First-principles data

Crystal  Symmetry  Case  Functional  Remark  Result
α-cristobalite SiO2(101) with 4.9 Q³ silanols/nm²  -  N atom (in C3H10HfNO2; bonded to 2 C and Hf) of the adsorbed product of the step O-Hf(NEtMe)2(OH)* + H2O → O-Hf(NEtMe)(OH)2* + HNEtMe (earlier: Hf(NEtMe)4 binds at O-H and loses NEtMe as HNEtMe, then H2O replaces the grafted group's NEtMe with OH, releasing HNEtMe), coverage 0.61 per nm²  HSE06 ΔSCF on r2SCAN+rVV10 geometries  not checked against measurements; the product may have lower forms  core-level N 1s binding-energy shift (relative to N bonded to 2 C and Hf in gaseous Hf(NEtMe)4) 0.64 eV
bare Mo(110)  -  N atom (bonded to 2 C, and to Mo of the surface) of intact adsorbed 1,2,4-triazole, coverage 0.89 per nm²  r2SCAN ΔSCF on r2SCAN+rVV10 geometries  not checked against measurements  core-level N 1s binding-energy shift (relative to N bonded to 2 C in gaseous triazole, after adding the adsorbate-free surface's work function) -2.18 eV; initial-state part of the N 1s shift (relative to N bonded to 2 C in gaseous triazole, after adding the adsorbate-free surface's work function) 1.46 eV; final-state (screening) part of the N 1s shift (relative to N bonded to 2 C in gaseous triazole, after adding the adsorbate-free surface's work function) -3.64 eV
amorphous Si3N4 bearing 4.3 NH2 groups and 4.3 NH groups per square nanometer  -  N atom (bonded to 2 C and Sn, and to Si of the surface) of intact adsorbed Sn(NMe2)4, coverage 0.86 per nm²  PBEsol ΔSCF on r2SCAN+rVV10 geometries  not checked against measurements; one small patch, and a learned potential made the glass; the surface is metastable, as it has a lower form; partly dissociated, with a bond stretched by over 18%; a bond of the surface opens  core-level N 1s binding-energy shift (relative to N bonded to 2 C and Sn in gaseous Sn(NMe2)4) 0.12 eV
wurtzite aluminium nitride  P6_3mc  vacancy-boron pair (V_N–B_Al), charge +1, atom: N with 1 B at 1.53 Å and 3 Al at 1.96 to 1.98 Å, 1.5 Å from the defect  r2SCAN ΔSCF  such values missed their lab check  core-level N 1s binding-energy shift (relative to the perfect crystal) 1.27 eV; initial-state part of the N 1s shift (relative to the perfect crystal) 1.38 eV; final-state (screening) part of the N 1s shift (relative to the perfect crystal) -0.11 eV
Si3N4 on the polar faces of GaN  -  N atom (bonded to 2 Si at 1.74 to 1.76 Å and 1 Ga at 1.90 Å; 3.0 Å from the defect's centre; 1.1 Å into the amorphous Si3N4 from the interface at the Ga face (0001) of GaN) at an N vacancy (charge +1; 1.4 Å into the GaN from the interface at the Ga face (0001) of GaN) in a stack  r2SCAN ΔSCF on HSE06 geometries  atoms' shifts narrowly missed their lab check; one small model of the interface; includes this model's interface dipole  core-level N 1s binding-energy shift (relative to the mean line inside the GaN without the defect) 0.28 eV
cubic diamond (carbon)  -  oxygen-nitrogen pair (O_C–N_C), charge +1, atom: N with 3 C at 1.46 Å, part of the defect  PBEsol ΔSCF on r2SCAN geometries  such values missed their lab check  core-level N 1s binding-energy shift (relative to N on C's site at charge +1) -3.28 eV
hydroxylated monoclinic HfO2(-111), with 2.3 terminal OH and 2.3 bridging OH per nm²  -  N atom (bonded to 2 C and Hf, and to Hf of the surface; one of 2 alike) of intact adsorbed Hf(NEtMe)4, coverage 0.76 per nm²  PBEsol ΔSCF on r2SCAN+rVV10 geometries  not checked against measurements  core-level N 1s binding-energy shift (relative to N bonded to 2 C and Hf in gaseous Hf(NEtMe)4) -0.13 eV
monoclinic HfO2(010) sandwiched between TiN(001) electrodes  -  N atom (bonded to 6 Ti at 2.02 to 2.16 Å; 3.4 Å from the defect's centre; 2.1 Å into the electrode from the electrode's outer plane) at interstitial H (3.1 Å into the electrode from the electrode's outer plane) in a stack  r2SCAN ΔSCF  atoms' shifts narrowly missed their lab check; one small model of the interface; the stack has a lower, rebuilt form  core-level N 1s binding-energy shift (relative to the same atom without the defect) -0.04 eV
Si3N4 on polar Al0.25Ga0.75N surfaces  -  N atom (bonded to 3 Si at 1.68 to 1.82 Å; 2.8 Å from the defect's centre; 5.1 Å into the amorphous Si3N4 from the interface at the metal face (0001) of Al0.25Ga0.75N) at an N dangling bond (backed by two Si) (charge -1; 3.2 Å into the amorphous Si3N4 from the interface at the metal face (0001) of Al0.25Ga0.75N) in a stack  r2SCAN ΔSCF on HSE06 geometries  atoms' shifts narrowly missed their lab check; one small model of the interface; the defect has rebonded away from its first site; includes this model's interface dipole  core-level N 1s binding-energy shift (relative to the mean line inside the Al0.25Ga0.75N without the defect) -0.12 eV
SiO2 on the polar faces of GaN  -  N atom (bonded to 4 Ga at 1.92 to 1.99 Å; 2.4 Å from the defect's centre; 6.0 Å into the GaN from the interface at the N face (000-1) of GaN) at interstitial H (charge -1; 4.6 Å into the GaN from the interface at the N face (000-1) of GaN) in a stack  PBEsol ΔSCF on HSE06 geometries  atoms' shifts narrowly missed their lab check; one small model of the interface  core-level N 1s binding-energy shift (relative to the same atom without the defect) -0.50 eV; initial-state part of the N 1s shift (relative to the same atom without the defect) -0.46 eV; final-state (screening) part of the N 1s shift (relative to the same atom without the defect) -0.04 eV
F-terminated amorphous Al2O3 (7.2 F nm⁻²)  -  N atom (bonded to 2 C and Si, and to Al of the surface) of intact adsorbed SiH(NMe2)3, coverage 0.90 per nm²  PBEsol ΔSCF on r2SCAN+rVV10 geometries  not checked against measurements; one small patch, and a learned potential made the glass; the surface is metastable, as it has a lower form  core-level N 1s binding-energy shift (relative to N bonded to 2 C and Si in gaseous SiH(NMe2)3) 2.14 eV
layer of SiO2 on top of Si3N4  -  N atom (bonded to 4 Si at 1.76 to 1.98 Å; 1.9 Å from the defect's centre; 3.5 Å into the amorphous Si3N4 from the interface) at a Si dangling bond (backed by two N and one O) (charge +1; 1.9 Å into the amorphous Si3N4 from the interface) in a stack  PBEsol ΔSCF on HSE06 geometries  atoms' shifts narrowly missed their lab check; one small model of the interface  core-level N 1s binding-energy shift (relative to the mean line inside the amorphous Si3N4 without the defect) 2.00 eV; initial-state part of the N 1s shift (relative to the mean line inside the amorphous Si3N4 without the defect) 2.27 eV; final-state (screening) part of the N 1s shift (relative to the mean line inside the amorphous Si3N4 without the defect) -0.27 eV
wurtzite gallium mononitride  -  magnesium-boron pair (Mg_Ga–B_Ga), charge -1, atom: N with 1 B at 1.59 Å, 2 Ga at 1.96 to 1.97 Å and 1 Mg at 2.09 Å, 1.6 Å from the defect  HSE06 ΔSCF on r2SCAN geometries  such values missed their lab check  core-level N 1s binding-energy shift (relative to the perfect crystal) -0.79 eV
Ru(0001), with a full layer of H in fcc hollows  -  N atom (in C6H18N3Sn; bonded to 2 C and Sn; one of 2 alike) of reacted Sn(NMe2)4 (split into C6H18N3Sn (on Ru) and C2H7N (with H from the slab, with no bond to the surface)), coverage 0.99 per nm²  PBEsol ΔSCF on r2SCAN+rVV10 geometries  not checked against measurements; other products may be lower; a charge-transfer final state, so the main line may lie higher  core-level N 1s binding-energy shift (relative to N bonded to 2 C and Sn in gaseous Sn(NMe2)4, after adding the adsorbate-free surface's work function) -0.95 eV
Ir(111)-(2×2) with 0.25 ML of O in fcc sites  -  N atom (in N2; bonded to N, and to Ir of the surface) of reacted N2O (split into N2 (on Ir) and O (on Ir)), coverage 0.98 per nm²  RPBE ΔSCF on r2SCAN+rVV10 geometries  not checked against measurements; other products may be lower  core-level N 1s binding-energy shift (relative to N bonded to N in gaseous N2O, after adding the adsorbate-free surface's work function) -2.42 eV
4H-carborundum  -  phosphorus-nitrogen pair (P_C–N_C), 4H polytype, charge 0, on the C site with 4 Si at 1.89 Å and the C site with 4 Si at 1.88 to 1.90 Å, atom: N with 4 Si at 1.82 to 1.97 Å, part of the defect  HSE06 ΔSCF on r2SCAN geometries  such values missed their lab check  core-level N 1s binding-energy shift (relative to N on C's site at charge +1) -1.43 eV
β-gallia  C2/m  vacancy-nitrogen pair (V_O–N_O), charge -1, on the O site with 3 Ga at 1.84 to 1.94 Å and the O site with 4 Ga at 1.87 to 2.07 Å, atom: N with 4 Ga at 1.86 to 1.98 Å, part of the defect  PBEsol ΔSCF on r2SCAN geometries  such values missed their lab check  core-level N 1s binding-energy shift (relative to N on O's site at charge -1) 0.24 eV
bare Cu(111) slab  -  N atom (bonded to 2 N, and to Cu of the surface) of intact adsorbed benzotriazole, coverage 1.14 per nm²  RPBE ΔSCF on r2SCAN+rVV10 geometries  not checked against measurements  core-level N 1s binding-energy shift (relative to N bonded to 2 N in gaseous benzotriazole, after adding the adsorbate-free surface's work function) -1.42 eV
Si(100)-p(2×2) (clean, buckled dimers)  -  N atom (bonded to 2 C and Al) of intact adsorbed Al(NMe2)3, coverage 0.85 per nm²  PBEsol ΔSCF on r2SCAN+rVV10 geometries  not checked against measurements  core-level N 1s binding-energy shift (relative to N bonded to 2 C and Al in gaseous Al(NMe2)3) -0.16 eV
diamond-cubic germanium  Fd-3m  fluorine-nitrogen pair (F_i–N_Ge), at the measured lattice, charge 0, atom: N with 3 Ge at 1.94 to 1.96 Å and 1 F at 2.45 Å, part of the defect  r2SCAN ΔSCF  such values missed their lab check; one k-point can split like atoms by about 0.3 eV  core-level N 1s binding-energy shift (relative to N on Ge's site at charge -1) 0.20 eV; initial-state part of the N 1s shift (relative to N on Ge's site at charge -1) 0.17 eV; final-state (screening) part of the N 1s shift (relative to N on Ge's site at charge -1) 0.03 eV
SiO2 on the polar faces of Al0.25Ga0.75N  -  N atom (bonded to 2 Al at 1.90 to 1.92 Å and 2 Ga at 1.98 to 2.00 Å; 3.2 Å into the Al0.25Ga0.75N from the interface at the N face (000-1) of Al0.25Ga0.75N) in a stack  r2SCAN ΔSCF on HSE06 geometries  atoms' shifts narrowly missed their lab check; one small model of the interface  core-level N 1s binding-energy shift (relative to the mean line inside the Al0.25Ga0.75N) 0.12 eV
amorphous Al2O3 on amorphous Si3N4  -  N atom (bonded to 2 Si at 1.69 to 1.79 Å and 2 Al at 1.88 to 1.94 Å; 0.4 Å into the amorphous Si3N4 from the interface) in a stack  r2SCAN ΔSCF on HSE06 geometries  atoms' shifts narrowly missed their lab check; one small model of the interface  core-level N 1s binding-energy shift (relative to the mean line inside the amorphous Si3N4) 0.73 eV
NiSi(010) (clean surface, Pnma indexing, b = shortest axis)  -  N atom (bonded to H, C and N, and to Ni of the surface) of intact adsorbed benzotriazole, coverage 0.89 per nm²  RPBE ΔSCF on r2SCAN+rVV10 geometries  not checked against measurements; the thin slab distorts; the surface is metastable, as it has a lower form  core-level N 1s binding-energy shift (relative to N bonded to H, C and N in gaseous benzotriazole, after adding the adsorbate-free surface's work function) -1.84 eV
clean Si-Co-Si trilayer-terminated CoSi2(111)  -  N atom (bonded to 2 H and C, and to Si of the surface) of intact adsorbed tBuNH2, coverage 0.91 per nm²  PBEsol ΔSCF on r2SCAN+rVV10 geometries  not checked against measurements  core-level N 1s binding-energy shift (relative to N bonded to 2 H and C in gaseous tBuNH2, after adding the adsorbate-free surface's work function) 0.86 eV